## Y6Ge2Se3S in P-1, neutral Y vacancy (next to 1 Ge, 2 S and 3 Se), 36-atom cell
OFR2 results
N(E) within ~0.4 eV of E_F: 0.233 states/eV per atom

## ScCoBN in P4/nmm
HSE06 results
N(E) within ~0.4 eV of E_F: 0.163 states/eV per atom

## Nb8Ge in Fmmm, neutral point defect V_Nb (next to 1 Ge and 13 Nb), 36-site supercell
HSEsol results
N(E) within ~0.4 eV of E_F: 0.770 states/eV per atom

## Sc4AsTe3Se in Cm
r²SCAN results
N(E) within ~0.4 eV of E_F: 0.399 states/eV per atom
Hill-averaged shear modulus G_H: 37.40 GPa
polycrystalline Young's modulus (Hill): 91.44 GPa
enthalpy of mixing ΔH_mix from the I4/m end members Sc4AsSe4 and Sc4AsTe4: 20.87 meV atom⁻¹
ν (Hill average): 0.223
speed of sound (longitudinal, polycrystalline): 4.523 km/s

## CoAl5 in I4/mcm, point defect Fe_Co, substitution level 1/4
HSE06 results
N(E) within ~0.4 eV of E_F: 0.275 states/eV per atom

## Cr3Si-type Mo3Si, point defect Hf_Mo, 4.17% Hf-doped
PBEsol results
N(E) within ~0.4 eV of E_F: 0.472 states/eV per atom

## Ti2NbVSi4 in Pmmm, point defect Pb_Ti (next to 4 Nb and 8 Si), 25% Pb-doped
rMS-RPBEl results
N(E) within ~0.4 eV of E_F: 0.533 states/eV per atom

## Au8Al in I4/mmm
vdW-DF2 results
N(E) within ~0.4 eV of E_F: 0.340 states/eV per atom